NiAs-type MoN (P63/mmc), +4.5% biaxial strain in the (0001) plane by vdW-DF-cx → density of states within about 0.2 eV of the Fermi level 0.520 states/eV per atom, mean Fermi velocity 6.164 10⁵ m/s
cubic yttrium monosulphide (Fm-3m), at the lattice parameters of LaS by GGA-PBEsol → density of states within about 0.2 eV of the Fermi level 0.561 states/eV per atom, mean Fermi velocity 7.293 10⁵ m/s
YCI, 2D sheet, uniaxially strained by +3% along a shortest lattice vector by GGA-PBE → density of states within about 0.2 eV of the Fermi level 0.288 states/eV per atom, energy relative to the unstrained cell 5.854 meV/atom, uniaxial stress, positive in tension 2.613 N/m
monoclinic HfTiNb2N4 (P2/m) by DFT-LDA → density of states within about 0.2 eV of the Fermi level 0.398 states/eV per atom